Crystal, System, Method, Ru-C distance (bond that the reaction breaks) [Å], Ru-C Mayer bond order (bond that the reaction breaks), H-O distance (bond that the reaction breaks) [Å], H-O Mayer bond order (bond that the reaction breaks), Ru-O distance (bond that the reaction forms) [Å], Ru-O Mayer bond order (bond that the reaction forms)
the reactant complex of the gas-phase reaction Ru(EtCp)2 + Si(OH)(NH2)3 → Ru(OSi(NH2)3)(EtCp) + EtCpH, singlet; second reactant: a molecular model of a silanol on nitride; surface modeled: silicon nitride; EtCpH: 1-ethylcyclopentadiene, ωB97X-D3(BJ), 2.16, 2.44, 0.97, 0.88, 3.67, 0.00